Computed values

r2SCAN+rVV10 predicts that the band of the rock of CH3 bonded to N (the highest in wavenumber of 3 such; 3 modes per cell) at the reacting site after the step N-H* + Hf(NMe2)4 → N-Hf(NMe2)3* + HNMe2 on β-Si3N4(10-10) with 4.5 NH2 and 4.5 NH per nm² (1.3 nm² cell) (remark: such values missed their lab check in r2SCAN+rVV10; the product may have lower forms) has an intensity-weighted band centre (harmonic) of 1270 cm⁻¹.
PBEsol gives the band of the O-H stretch of OH bonded to two Al (the higher in wavenumber of 2 such; 2 modes per cell) at the reacting site before the step O-H* + HfBr4 → O-HfBr3* + HBr on hydroxylated (0001) surface of α-Al2O3 at a bridging OH coverage of 15.3 nm⁻² (computational cell 1.4 nm² in area) (remark: such values missed their lab check in r2SCAN+rVV10) an intensity-weighted band centre (harmonic) of 3757 cm⁻¹.
PBEsol predicts that the band of the antisymmetric Pt-C stretch of CH3 bonded to Pt (one mode per cell) at the reacting site after the step Pt(MeCp)Me3 → Pt(MeCp)Me2* + Me* on Ru(0001), with a quarter layer of O in hcp hollows (2×2) (1.0 nm² cell) (remark: such values missed their lab check in r2SCAN+rVV10; the product may have lower forms) has a harmonic frequency of 523 cm⁻¹.
HSE06 at r2SCAN's lattice gives C at the O position paired with Y at the Zr position in ordered Hf0.5Zr0.5O2 in Pc, #7 (polar orthorhombic phase, Hf and Zr in alternate (001) planes, charge +2, at a 4-fold site of O, C1 symmetry, local vibrational mode: the highest of 2) (remark: its lab check passed, but had no case like this) a harmonic vibrational frequency of 1102 cm⁻¹.
PBEsol gives the band of the antisymmetric B-O stretch of OH bonded to B (one mode per cell) at the reacting site before the step B-O-H* + HfCl4 → B-O-HfCl3* + HCl (earlier: BCl3 binds at O-H and loses Cl as HCl, then H2O replaces the grafted group's Cl with OH, releasing HCl (twice)) on α-cristobalite SiO2(101) with a single-silanol density of 4.9 nm⁻² (computational cell 1.6 nm² in area) (remark: such values missed their lab check in r2SCAN+rVV10) a harmonic frequency of 1349 cm⁻¹.
RPBE at r2SCAN's lattice gives N at the O position paired with the H interstitial in rutile tin dioxide (charge 0, Cs symmetry, local vibrational mode: the highest of 4, mainly a stretch of N-H) a harmonic vibrational frequency of 3291 cm⁻¹.
HSE06 at r2SCAN's lattice predicts that B at the Ga position paired with a Ga vacancy in wurtzite gallium nitride (charge 0, C1 symmetry, local vibrational mode: the 2nd highest of 6) (remark: the ground state's spin is unsure; may lie within the host's longitudinal optical band) has a harmonic vibrational frequency of 778 cm⁻¹.
rev-vdW-DF2 gives the band of the wag of SiH2 bonded to Cl and Ge (one mode per cell) at the reacting site after the step SiH2Cl2(g) → SiH2Cl* + Cl* (at two bonded surface atoms (bare Si and bare Ge)) on H/Si(110) (H-capped everywhere but the reacting site) (computational cell 1.3 nm² in area) (remark: the product may have lower forms) a harmonic frequency of 776 cm⁻¹.
r2SCAN predicts that B at the C position paired with the F interstitial in 4H-silicon carbide (4H polytype, charge +2, Cs symmetry, local vibrational mode: the highest of 2, mainly a stretch of F-B) has a harmonic vibrational frequency of 1055 cm⁻¹ and a harmonic local-mode frequency with boron-10 substituted for the defect's boron-11 atom of 1089 cm⁻¹.
PBEsol at r2SCAN's lattice gives the H interstitial in hexagonal lanthanum oxide in P-3m1, #164 (charge -1, D3d symmetry, local vibrational mode: the 3rd highest of 3, mostly of atoms other than the defect's H) (remark: its lab check passed, but had no case like this; may lie within the host's longitudinal optical band) an ω_harm (70-site cell, 1 k-point) of 547 cm⁻¹.
r2SCAN gives substitutional B paired with the O interstitial in alpha-germanium (at the measured lattice, charge -1, C1 but nearly Cs symmetry, local vibrational mode: the 5th highest of 5) a harmonic vibrational frequency of 304 cm⁻¹ and a harmonic LVM frequency with the defect's ¹⁶O replaced by ¹⁸O of 302 cm⁻¹.
PBEsol predicts that the band of the skeletal bend at N bonded to two C and Hf (mixed with the antisymmetric Hf-N stretch of N bonded to two C and Hf; rock of CH3 bonded to N; one mode per cell) at the reacting site after the step O-H* + Hf(NMe2)4 → O-Hf(NMe2)3* + HNMe2 on hydroxylated MgO(111), with 13.1 bridging OH per nm² (0.9 nm² cell) (remark: such values missed their lab check in r2SCAN+rVV10; the product may have lower forms) has a harmonic frequency of 490 cm⁻¹.
r2SCAN predicts that C on S's site next to C on S's site in 2H-WS2 in P63/mmc (2H polytype, at the measured lattice, charge -2, D3h symmetry, local vibrational mode: the 2nd highest of 5, shared by the defect's C and C, 2-fold degenerate) has a harmonic vibrational frequency of 725 cm⁻¹, a harmonic mode frequency computed with fewer finite displacements for comparison across exchange-correlation functionals of 729 cm⁻¹ and a harmonic vibrational frequency with carbon-13 substituted for both of the defect's carbon-12 atoms of 696 cm⁻¹.
PBEsol predicts that the band of the Mo-C stretch of C bonded to three Mo, O and W (the lower in wavenumber of 2 such; one mode per cell) at the reacting site after the step W(CO)6 → W(CO)5* + CO* on bare Mo(110) (1.1 nm² cell) (remark: such values missed their lab check in r2SCAN+rVV10; the product may have lower forms) has a harmonic frequency of 352 cm⁻¹.
PBEsol gives the band of the Zr-Cl stretch of Cl bonded to Zr (one mode per cell) at the reacting site before the step O-ZrCl3* + H2O → O-ZrCl2(OH)* + HCl (earlier: ZrCl4 binds at O-H and loses Cl as HCl) on amorphous InGaZnO4 with 6.9 OH per nm² (1.2 nm² cell) (remark: such values missed their lab check in r2SCAN+rVV10; one small patch, and a learned potential made the glass; other bonds also changed, which the equation doesn't show) a harmonic frequency of 408 cm⁻¹.
RPBE at r2SCAN's lattice predicts that substitutional S paired with a C interstitial in carbon (C) in Fd-3m, #227 (charge +2, C1 symmetry, local vibrational mode: the highest of 3 found about its light atoms, mainly a stretch of C-C) has a harmonic vibrational frequency of 1824 cm⁻¹.
RPBE at r2SCAN's lattice predicts that Mg at the Ga position paired with the Li interstitial in zinc-blende gallium arsenide (charge 0, C2v symmetry, local vibrational mode: the highest of 6, shared by the defect's Mg and Li) has an ω_harm (64-site cell, 1 k-point) of 397 cm⁻¹.
RPBE at r2SCAN's lattice gives P at the Si position paired with a Si vacancy in hafnon (hafnium silicate) (charge -3, C1 symmetry, local vibrational mode: the only one) (remark: its lab check passed, but had no case like this; the structure may be metastable in r2SCAN; may lie within the host's longitudinal optical band) a harmonic vibrational frequency of 1142 cm⁻¹.
RPBE at r2SCAN's lattice predicts that Al on Y's site next to F on O's site in cubic Y2O3 in Ia-3 (charge 0, C1 symmetry, local vibrational mode: the highest of 2, mainly a stretch of O-Al) (remark: its lab check passed, but had no case like this; may lie within the host's longitudinal optical band) has a harmonic vibrational frequency of 639 cm⁻¹.
rev-vdW-DF2 predicts that the band of the rock of CH3 bonded to N (the 2nd highest in wavenumber of 3 such; 2 modes per cell) at the reacting site after the step SiMe3(NMe2) → SiMe3* + NMe2* on pristine Ag(111) slab (computational cell 1.2 nm² in area) (remark: such values missed their lab check in r2SCAN+rVV10; the product may have lower forms) has an intensity-weighted band centre (harmonic) of 1070 cm⁻¹.
rev-vdW-DF2 predicts that the band of the Mo-O stretch of O bonded to Mo and Zr (the lower in wavenumber of 2 such; one mode per cell) at the reacting site after the step MoO2Cl2 → MoO2Cl* + Cl* on clean monoclinic ZrO2(-111) surface (computational cell 1.3 nm² in area) (remark: such values missed their lab check in r2SCAN+rVV10; the product may have lower forms) has a harmonic frequency of 820 cm⁻¹.
RPBE at r2SCAN's lattice gives Al at the Hf position paired with Si at the Hf position in hafnium oxide (HfO2) in Pca2_1, #29 (charge -1, C1 symmetry, local vibrational mode: the highest of 3, mainly a stretch of O-Si) (remark: its lab check passed, but had no case like this) a harmonic vibrational frequency of 887 cm⁻¹.
r2SCAN gives a P interstitial in zinc-blende indium phosphide (charge +1, Cs symmetry, local vibrational mode: the 5th highest of 7 found about its light atoms, mostly of atoms other than the defect's P, in a phonon gap) (remark: its lab check passed, but had no case like this) a harmonic vibrational frequency of 269 cm⁻¹.
r2SCAN gives Sb on Si's site next to interstitial O in zinc-blende SiGe in F-43m (an ordered alloy, charge -1, Cs symmetry, local vibrational mode: the 7th highest of 8, in a phonon gap) (remark: its lab check passed, but had no case like this) a harmonic vibrational frequency of 287 cm⁻¹ and a harmonic LVM frequency with the defect's ¹⁶O replaced by ¹⁸O of 282 cm⁻¹.
PBEsol gives the band of the Al-N stretch of NH2 bonded to Al (mixed with the motion of the slab's own bonds; the lower in wavenumber of 2 such; 5 modes per cell) at the reacting site before the step N-H* + HfCl4 → N-HfCl3* + HCl on saturated AlN(10-10) with one Al–NH2 bond per topmost Al and one N–H bond per topmost N (computational cell 0.9 nm² in area) an intensity-weighted band centre (harmonic) of 692 cm⁻¹.
r2SCAN+rVV10 predicts that the band of the C-H stretch of CH3 bonded to N (the lower in wavenumber of 2 such; 2 modes per cell) at the reacting site before the step NMe2* + H* → HNMe2 (earlier: HNMe2 dissociates at a bond to H) on bare Rh(111) (1.0 nm² cell) (remark: such values missed their lab check in r2SCAN+rVV10) has an intensity-weighted band centre (harmonic) of 2833 cm⁻¹, a 0→1 transition wavenumber (Morse oscillator estimate) of 2690 cm⁻¹ and a harmonic frequency with H replaced by D of 2056 cm⁻¹.
PBEsol predicts that the band of the bend of CH bonded to two C and W (mixed with the C-N stretch of NH bonded to C and two W; the 2nd highest in wavenumber of 7 such; 2 modes per cell) at the reacting site after the step aniline → NHPh* + H* (aniline dissociates at a bond to H) on bare W(110) (1.1 nm² cell) (remark: such values missed their lab check in r2SCAN+rVV10; the product may have lower forms) has an intensity-weighted band centre (harmonic) of 1080 cm⁻¹.
PBEsol predicts that the band of the umbrella of CH3 bonded to Si (3 modes per cell) at the reacting site after the step SiMe3(NMe2) → SiMe3* + NMe2* on pristine Cu(100) slab (computational cell 1.0 nm² in area) (remark: such values missed their lab check in r2SCAN+rVV10; the product may have lower forms) has an intensity-weighted band centre (harmonic) of 1187 cm⁻¹.
r2SCAN gives Ag on Zn's site next to Al on Zn's site in wurtzite ZnO in P63mc (charge +1, C1 symmetry, local vibrational mode: the 5th highest of 8, in a phonon gap) (remark: its lab check passed, but had no case like this) a harmonic vibrational frequency of 343 cm⁻¹.
rev-vdW-DF2 predicts that the band of the antisymmetric C-H stretch of CH3 bonded to N (the higher in wavenumber of 2 such; 2 modes per cell) at the reacting site after the step SiMe3(NMe2) → SiMe3* + NMe2* on bare (010)-oriented β-Ga2O3 surface (computational cell 1.4 nm² in area) (remark: such values missed their lab check in r2SCAN+rVV10; the product may have lower forms) has an intensity-weighted band centre (harmonic) of 3056 cm⁻¹.
r2SCAN+rVV10 gives the band of the Ir-O stretch of O bonded to Ir and Mo (mixed with the Mo-Cl stretch of Cl bonded to Ir and Mo; one mode per cell) at the reacting site after the step MoO2Cl2 → MoOCl2* + O* on pristine Ir(111) slab (computational cell 1.0 nm² in area) (remark: such values missed their lab check in r2SCAN+rVV10; the product may have lower forms) a harmonic frequency of 321 cm⁻¹.